Relaxed structures from a DFT study of CH3CHI adsorbed on Ir(111) precovered with 1.9 hfac per nm²

They can include metastable forms and reference structures, such as a clean host or a free molecule. Learned potentials proposed many of the starting structures, and made any amorphous part.

A slab (C17F18H7IIr150O6), relaxed in rev-vdW-DF2 with the first 100 atoms held:
199
Lattice="13.643 0 0 -6.8215 11.8152 0 0 0 30" pbc="T T F"
Ir 1.364 0.788 6
Ir 4.093 0.788 6
Ir 6.821 0.788 6
Ir 9.55 0.788 6
Ir 12.279 0.788 6
Ir 0 3.151 6
Ir 2.729 3.151 6
Ir 5.457 3.151 6
Ir 8.186 3.151 6
Ir 10.914 3.151 6
Ir -1.364 5.514 6
Ir 1.364 5.514 6
Ir 4.093 5.514 6
Ir 6.822 5.514 6
Ir 9.55 5.514 6
Ir -2.729 7.877 6
Ir 0 7.877 6
Ir 2.729 7.877 6
Ir 5.457 7.877 6
Ir 8.186 7.877 6
Ir -4.093 10.24 6
Ir -1.364 10.24 6
Ir 1.364 10.24 6
Ir 4.093 10.24 6
Ir 6.822 10.24 6
Ir 0 0 8.228
Ir 2.729 0 8.228
Ir 5.457 0 8.228
Ir 8.186 0 8.228
Ir 10.914 0 8.228
Ir -1.364 2.363 8.228
Ir 1.364 2.363 8.228
Ir 4.093 2.363 8.228
Ir 6.822 2.363 8.228
Ir 9.55 2.363 8.228
Ir -2.729 4.726 8.228
Ir 0 4.726 8.228
Ir 2.729 4.726 8.228
Ir 5.457 4.726 8.228
Ir 8.186 4.726 8.228
Ir -4.093 7.089 8.228
Ir -1.364 7.089 8.228
Ir 1.364 7.089 8.228
Ir 4.093 7.089 8.228
Ir 6.821 7.089 8.228
Ir -5.457 9.452 8.228
Ir -2.729 9.452 8.228
Ir 0 9.452 8.228
Ir 2.729 9.452 8.228
Ir 5.457 9.452 8.228
Ir 0 1.575 10.456
Ir 2.729 1.575 10.456
Ir 5.457 1.575 10.456
Ir 8.186 1.575 10.456
Ir 10.914 1.575 10.456
Ir -1.364 3.938 10.456
Ir 1.364 3.938 10.456
Ir 4.093 3.938 10.456
Ir 6.822 3.938 10.456
Ir 9.55 3.938 10.456
Ir -2.729 6.301 10.456
Ir 0 6.301 10.456
Ir 2.729 6.301 10.456
Ir 5.457 6.301 10.456
Ir 8.186 6.301 10.456
Ir -4.093 8.665 10.456
Ir -1.364 8.665 10.456
Ir 1.364 8.665 10.456
Ir 4.093 8.665 10.456
Ir 6.821 8.665 10.456
Ir -5.457 11.027 10.456
Ir -2.729 11.027 10.456
Ir 0 11.027 10.456
Ir 2.729 11.027 10.456
Ir 5.457 11.027 10.456
Ir 1.364 0.788 12.684
Ir 4.093 0.788 12.684
Ir 6.821 0.788 12.684
Ir 9.55 0.788 12.684
Ir 12.279 0.788 12.684
Ir 0 3.151 12.684
Ir 2.729 3.151 12.684
Ir 5.457 3.151 12.684
Ir 8.186 3.151 12.684
Ir 10.914 3.151 12.684
Ir -1.364 5.514 12.684
Ir 1.364 5.514 12.684
Ir 4.093 5.514 12.684
Ir 6.822 5.514 12.684
Ir 9.55 5.514 12.684
Ir -2.729 7.877 12.684
Ir 0 7.877 12.684
Ir 2.729 7.877 12.684
Ir 5.457 7.877 12.684
Ir 8.186 7.877 12.684
Ir -4.093 10.24 12.684
Ir -1.364 10.24 12.684
Ir 1.364 10.24 12.684
Ir 4.093 10.24 12.684
Ir 6.822 10.24 12.684
Ir 2.722 0.011 14.905
Ir 5.454 0.013 14.89
Ir 8.189 0.008 14.887
Ir 1.364 2.348 14.927
Ir -1.344 2.374 14.932
Ir 6.822 2.372 14.92
Ir 9.547 2.36 14.902
Ir -2.704 4.708 14.917
Ir -0.001 4.728 14.901
Ir 2.738 4.721 14.92
Ir 5.458 4.726 14.897
Ir 8.177 4.723 14.895
Ir -1.367 7.073 14.893
Ir 1.342 7.067 14.91
Ir 4.093 7.104 14.901
Ir 6.824 7.109 14.906
Ir 9.544 7.085 14.895
Ir -0.018 9.434 14.912
Ir 2.732 9.442 14.886
Ir -2.738 9.454 14.873
Ir 5.458 9.455 14.935
Ir -6.807 11.806 14.903
Ir 4.112 11.809 14.896
Ir 4.098 2.371 14.952
Ir -5.442 9.446 14.994
Ir 10.89 1.587 17.046
Ir -2.719 11.047 17.042
Ir 0.001 11.013 17.039
Ir 2.711 11.014 17.039
Ir 2.719 1.603 17.128
Ir 8.211 1.576 17.118
Ir -1.367 3.943 17.149
Ir 1.37 3.942 17.051
Ir 9.53 3.948 17.068
Ir 4.103 3.971 17.128
Ir -2.785 6.273 17.103
Ir 2.714 6.297 17.055
Ir 5.457 6.309 17.052
Ir 8.164 6.274 17.063
Ir -4.049 8.67 17.131
Ir -1.362 8.739 17.075
Ir 1.362 8.679 17.054
Ir 5.408 11.048 17.067
Ir -0.042 1.55 17.215
Ir 5.503 1.53 17.152
Ir 6.818 3.938 17.219
Ir 4.041 8.645 17.225
Ir 6.818 8.643 17.152
Ir -5.423 11.051 17.171
Ir -0.002 6.338 17.294
O -2.597 8.4 18.827
C -2.393 6.998 19.024
O 5.548 11.47 19.011
C -0.252 0.567 19.132
C 5.924 3.513 19.133
O 4.64 4.001 19.078
O -0.976 4.303 19.132
O 8.15 1.278 19.178
O 2.803 1.455 19.218
C 5.835 1.944 19.237
C -0.921 6.759 19.219
C -5.728 11.577 19.235
C -0.313 5.455 19.291
C 4.024 8.517 19.278
H 3.801 7.493 19.609
C 7.027 1.289 19.741
H -0.402 7.564 19.75
I 6.271 8.444 19.742
C 2.195 0.515 19.786
H 4.947 1.702 19.834
H -5.923 10.683 19.843
F 1.737 4.349 19.913
H 3.608 10.58 19.882
H 2.251 9.423 19.987
F 9.116 6.979 20.116
C 3.339 9.547 20.139
C -3.24 6.56 20.228
F 11.862 2.009 20.276
C 0.876 5.33 20.261
F 6.602 5.466 20.348
C -0.611 1.363 20.403
C 6.6 4.121 20.377
F 10.39 5.229 20.4
F 1.594 6.483 20.351
F 7.883 3.711 20.526
F -0.13 10.985 20.705
F 0.351 2.245 20.752
F -3.02 11.083 20.948
C 7.006 0.453 21.042
C 2.773 0.133 21.166
H 3.541 9.385 21.211
F -2.745 7.118 21.367
F 12.895 0.502 21.453
F 5.931 3.748 21.501
F 0.412 5.052 21.498
F 8.211 0.442 21.633
F 3.245 1.206 21.817
F 6.097 0.889 21.925
F -4.947 11.328 21.95

A slab (C17F18H7IIr150O6), relaxed in rev-vdW-DF2 with the first 100 atoms held:
199
Lattice="13.643 0 0 -6.8215 11.8152 0 0 0 30" pbc="T T F"
Ir 1.364 0.788 6
Ir 4.093 0.788 6
Ir 6.821 0.788 6
Ir 9.55 0.788 6
Ir 12.279 0.788 6
Ir 0 3.151 6
Ir 2.729 3.151 6
Ir 5.457 3.151 6
Ir 8.186 3.151 6
Ir 10.914 3.151 6
Ir -1.364 5.514 6
Ir 1.364 5.514 6
Ir 4.093 5.514 6
Ir 6.822 5.514 6
Ir 9.55 5.514 6
Ir -2.729 7.877 6
Ir 0 7.877 6
Ir 2.729 7.877 6
Ir 5.457 7.877 6
Ir 8.186 7.877 6
Ir -4.093 10.24 6
Ir -1.364 10.24 6
Ir 1.364 10.24 6
Ir 4.093 10.24 6
Ir 6.822 10.24 6
Ir 0 0 8.228
Ir 2.729 0 8.228
Ir 5.457 0 8.228
Ir 8.186 0 8.228
Ir 10.914 0 8.228
Ir -1.364 2.363 8.228
Ir 1.364 2.363 8.228
Ir 4.093 2.363 8.228
Ir 6.822 2.363 8.228
Ir 9.55 2.363 8.228
Ir -2.729 4.726 8.228
Ir 0 4.726 8.228
Ir 2.729 4.726 8.228
Ir 5.457 4.726 8.228
Ir 8.186 4.726 8.228
Ir -4.093 7.089 8.228
Ir -1.364 7.089 8.228
Ir 1.364 7.089 8.228
Ir 4.093 7.089 8.228
Ir 6.821 7.089 8.228
Ir -5.457 9.452 8.228
Ir -2.729 9.452 8.228
Ir 0 9.452 8.228
Ir 2.729 9.452 8.228
Ir 5.457 9.452 8.228
Ir 0 1.575 10.456
Ir 2.729 1.575 10.456
Ir 5.457 1.575 10.456
Ir 8.186 1.575 10.456
Ir 10.914 1.575 10.456
Ir -1.364 3.938 10.456
Ir 1.364 3.938 10.456
Ir 4.093 3.938 10.456
Ir 6.822 3.938 10.456
Ir 9.55 3.938 10.456
Ir -2.729 6.301 10.456
Ir 0 6.301 10.456
Ir 2.729 6.301 10.456
Ir 5.457 6.301 10.456
Ir 8.186 6.301 10.456
Ir -4.093 8.665 10.456
Ir -1.364 8.665 10.456
Ir 1.364 8.665 10.456
Ir 4.093 8.665 10.456
Ir 6.821 8.665 10.456
Ir -5.457 11.027 10.456
Ir -2.729 11.027 10.456
Ir 0 11.027 10.456
Ir 2.729 11.027 10.456
Ir 5.457 11.027 10.456
Ir 1.364 0.788 12.684
Ir 4.093 0.788 12.684
Ir 6.821 0.788 12.684
Ir 9.55 0.788 12.684
Ir 12.279 0.788 12.684
Ir 0 3.151 12.684
Ir 2.729 3.151 12.684
Ir 5.457 3.151 12.684
Ir 8.186 3.151 12.684
Ir 10.914 3.151 12.684
Ir -1.364 5.514 12.684
Ir 1.364 5.514 12.684
Ir 4.093 5.514 12.684
Ir 6.822 5.514 12.684
Ir 9.55 5.514 12.684
Ir -2.729 7.877 12.684
Ir 0 7.877 12.684
Ir 2.729 7.877 12.684
Ir 5.457 7.877 12.684
Ir 8.186 7.877 12.684
Ir -4.093 10.24 12.684
Ir -1.364 10.24 12.684
Ir 1.364 10.24 12.684
Ir 4.093 10.24 12.684
Ir 6.822 10.24 12.684
Ir 2.75 0.009 14.929
Ir 5.476 0.005 14.946
Ir 1.363 2.362 14.883
Ir 4.114 2.357 14.891
Ir 9.533 2.369 14.927
Ir 12.268 2.375 14.902
Ir -2.724 4.716 14.906
Ir -0.012 4.724 14.885
Ir 2.736 4.729 14.876
Ir 5.475 4.733 14.895
Ir 8.194 4.716 14.91
Ir -4.09 7.09 14.892
Ir -1.366 7.072 14.939
Ir 1.333 7.085 14.943
Ir 4.106 7.09 14.897
Ir 6.813 7.087 14.903
Ir 2.711 9.448 14.91
Ir 5.466 9.447 14.898
Ir -5.464 9.464 14.916
Ir -2.73 9.465 14.888
Ir 0.005 9.456 14.911
Ir -6.807 11.803 14.916
Ir 1.356 11.813 14.912
Ir 4.079 11.811 14.894
Ir 6.824 2.342 14.953
Ir -0.012 1.566 17.048
Ir 2.71 1.63 17.047
Ir 10.933 1.567 17.048
Ir 1.393 3.949 17.021
Ir 4.115 3.97 17.042
Ir 2.73 6.274 17.046
Ir 8.155 6.304 17.047
Ir -4.099 8.674 17.04
Ir 8.199 1.615 17.14
Ir 6.817 3.947 17.076
Ir -2.79 6.37 17.078
Ir 1.387 8.634 17.108
Ir -1.391 8.686 17.053
Ir 4.092 8.688 17.052
Ir 6.803 8.676 17.145
Ir 5.452 11.044 17.063
Ir -1.318 3.869 17.249
Ir 9.551 4.003 17.23
Ir -0.035 6.282 17.154
Ir -2.704 11 17.157
Ir 0.015 10.995 17.189
Ir 2.759 11.037 17.172
Ir -5.445 11.061 17.159
Ir 5.407 1.565 17.253
Ir 5.416 6.307 17.265
O 8.671 1.151 19.049
O 3.073 1.818 19
O -3.185 6.114 19.026
C 4.315 1.238 19.139
O -0.39 5.856 19.145
C 2.079 11.615 19.098
C 10.272 4.759 19.173
O 1.218 8.553 19.175
C 0.685 10.901 19.247
C -2.698 11.501 19.227
C -2.091 3.999 19.25
C -0.751 4.571 19.274
C 5.388 6.378 19.31
O -5.102 11.041 19.273
H 11.466 3.017 19.727
H 6.128 5.693 19.737
I 6.499 8.369 19.749
H 3.401 7.18 19.765
C 0.738 9.551 19.769
H -1.873 11.04 19.78
C -3.98 11.082 19.824
F 1.525 4.069 19.878
H 0.078 11.546 19.886
H 3.615 5.421 19.977
F 11.036 0.22 20.126
C 4.104 6.403 20.101
F 0.064 2.463 20.162
F 5.112 3.246 20.176
C 0.231 3.807 20.186
F 8.171 5.134 20.27
C 3.043 11.375 20.279
C 4.941 1.916 20.379
C 9.38 4.531 20.404
F 3.336 10.056 20.445
F 6.139 1.408 20.738
F 9.169 3.23 20.665
F -1.115 8.697 20.933
C 0.133 9.191 21.145
H 4.291 6.539 21.179
F -4.005 9.157 21.184
C -4.002 10.512 21.268
F 4.114 1.788 21.448
F 2.491 11.804 21.439
F 0.037 4.217 21.461
F 9.97 5.077 21.5
F 0.86 8.253 21.767
F -5.111 10.897 21.921
F 0.025 10.263 21.951
F -2.929 10.881 21.985

A slab (C17F18H7IIr150O6), relaxed in rev-vdW-DF2 with the first 100 atoms held:
199
Lattice="13.643 0 0 -6.8215 11.8152 0 0 0 30" pbc="T T F"
Ir 1.364 0.788 6
Ir 4.093 0.788 6
Ir 6.821 0.788 6
Ir 9.55 0.788 6
Ir 12.279 0.788 6
Ir 0 3.151 6
Ir 2.729 3.151 6
Ir 5.457 3.151 6
Ir 8.186 3.151 6
Ir 10.914 3.151 6
Ir -1.364 5.514 6
Ir 1.364 5.514 6
Ir 4.093 5.514 6
Ir 6.822 5.514 6
Ir 9.55 5.514 6
Ir -2.729 7.877 6
Ir 0 7.877 6
Ir 2.729 7.877 6
Ir 5.457 7.877 6
Ir 8.186 7.877 6
Ir -4.093 10.24 6
Ir -1.364 10.24 6
Ir 1.364 10.24 6
Ir 4.093 10.24 6
Ir 6.822 10.24 6
Ir 0 0 8.228
Ir 2.729 0 8.228
Ir 5.457 0 8.228
Ir 8.186 0 8.228
Ir 10.914 0 8.228
Ir -1.364 2.363 8.228
Ir 1.364 2.363 8.228
Ir 4.093 2.363 8.228
Ir 6.822 2.363 8.228
Ir 9.55 2.363 8.228
Ir -2.729 4.726 8.228
Ir 0 4.726 8.228
Ir 2.729 4.726 8.228
Ir 5.457 4.726 8.228
Ir 8.186 4.726 8.228
Ir -4.093 7.089 8.228
Ir -1.364 7.089 8.228
Ir 1.364 7.089 8.228
Ir 4.093 7.089 8.228
Ir 6.821 7.089 8.228
Ir -5.457 9.452 8.228
Ir -2.729 9.452 8.228
Ir 0 9.452 8.228
Ir 2.729 9.452 8.228
Ir 5.457 9.452 8.228
Ir 0 1.575 10.456
Ir 2.729 1.575 10.456
Ir 5.457 1.575 10.456
Ir 8.186 1.575 10.456
Ir 10.914 1.575 10.456
Ir -1.364 3.938 10.456
Ir 1.364 3.938 10.456
Ir 4.093 3.938 10.456
Ir 6.822 3.938 10.456
Ir 9.55 3.938 10.456
Ir -2.729 6.301 10.456
Ir 0 6.301 10.456
Ir 2.729 6.301 10.456
Ir 5.457 6.301 10.456
Ir 8.186 6.301 10.456
Ir -4.093 8.665 10.456
Ir -1.364 8.665 10.456
Ir 1.364 8.665 10.456
Ir 4.093 8.665 10.456
Ir 6.821 8.665 10.456
Ir -5.457 11.027 10.456
Ir -2.729 11.027 10.456
Ir 0 11.027 10.456
Ir 2.729 11.027 10.456
Ir 5.457 11.027 10.456
Ir 1.364 0.788 12.684
Ir 4.093 0.788 12.684
Ir 6.821 0.788 12.684
Ir 9.55 0.788 12.684
Ir 12.279 0.788 12.684
Ir 0 3.151 12.684
Ir 2.729 3.151 12.684
Ir 5.457 3.151 12.684
Ir 8.186 3.151 12.684
Ir 10.914 3.151 12.684
Ir -1.364 5.514 12.684
Ir 1.364 5.514 12.684
Ir 4.093 5.514 12.684
Ir 6.822 5.514 12.684
Ir 9.55 5.514 12.684
Ir -2.729 7.877 12.684
Ir 0 7.877 12.684
Ir 2.729 7.877 12.684
Ir 5.457 7.877 12.684
Ir 8.186 7.877 12.684
Ir -4.093 10.24 12.684
Ir -1.364 10.24 12.684
Ir 1.364 10.24 12.684
Ir 4.093 10.24 12.684
Ir 6.822 10.24 12.684
Ir 2.715 0.006 14.894
Ir 5.462 0.022 14.901
Ir 8.192 0.014 14.897
Ir 1.352 2.349 14.918
Ir -1.35 2.373 14.946
Ir 4.092 2.351 14.916
Ir 6.832 2.364 14.893
Ir 9.546 2.361 14.91
Ir -0.012 4.731 14.897
Ir 2.728 4.729 14.885
Ir 5.473 4.729 14.895
Ir 8.2 4.706 14.927
Ir -1.368 7.075 14.895
Ir 1.34 7.077 14.916
Ir 4.093 7.106 14.902
Ir 6.823 7.099 14.904
Ir 9.547 7.078 14.902
Ir -0.014 9.445 14.911
Ir -2.735 9.453 14.862
Ir 2.732 9.451 14.897
Ir 5.456 9.451 14.938
Ir -6.811 11.803 14.905
Ir 4.114 11.809 14.903
Ir -2.714 4.702 14.955
Ir -5.443 9.436 14.983
Ir 1.379 3.949 17.045
Ir 4.068 3.983 17.04
Ir -2.723 11.043 17.026
Ir 2.709 1.616 17.109
Ir 5.425 1.572 17.081
Ir 10.889 1.56 17.051
Ir -1.341 3.948 17.147
Ir -2.774 6.289 17.126
Ir 2.715 6.294 17.056
Ir 5.443 6.28 17.068
Ir 8.162 6.279 17.067
Ir 6.821 8.633 17.137
Ir -4.045 8.671 17.124
Ir 1.359 8.692 17.056
Ir -1.356 8.757 17.066
Ir -5.414 11.035 17.145
Ir 0.013 11.042 17.059
Ir 2.706 11.034 17.062
Ir 5.417 11.038 17.086
Ir -0.03 1.535 17.219
Ir 8.186 1.561 17.197
Ir 6.783 3.927 17.192
Ir 9.54 3.944 17.16
Ir 4.043 8.649 17.233
Ir 0.006 6.351 17.296
O -2.575 8.449 18.797
O 5.469 2.122 19.002
C -2.368 7.051 19.045
O 5.64 11.428 19.035
C -0.138 0.508 19.13
C 6.535 2.987 19.106
O -0.998 4.347 19.13
O 2.854 1.42 19.179
C 7.816 2.097 19.246
C -0.896 6.803 19.22
C -5.634 11.501 19.227
O 9.652 3.652 19.275
C -0.309 5.487 19.286
C 4.024 8.458 19.271
H 3.735 7.445 19.583
C 2.318 0.434 19.738
H -0.356 7.601 19.742
I 6.298 8.159 19.701
H 7.537 1.207 19.831
C 8.965 2.77 19.83
H -5.823 10.6 19.826
F 1.748 4.374 19.895
F 5.139 4.723 20.016
H 2.365 9.514 20.034
H 3.84 10.52 19.974
F 9.131 6.683 20.092
F 12.081 2.046 20.239
C 3.461 9.513 20.186
C 6.2 3.92 20.291
C 0.874 5.338 20.26
C -3.172 6.727 20.317
C -0.439 1.332 20.39
F 1.586 6.493 20.39
F 7.243 4.722 20.621
F 0.565 2.172 20.726
F -2.79 10.99 20.736
F -2.806 5.565 20.875
C 3.01 0.013 21.055
F 9.792 1.048 21.215
F -2.968 7.7 21.247
H 3.647 9.275 21.246
C 9.358 2.337 21.27
F 5.862 3.21 21.388
F 13.021 0.502 21.457
F 0.402 5.021 21.484
F 3.51 1.066 21.71
F 10.297 3.101 21.818
F -4.651 11.165 21.875
F 8.275 2.354 22.076
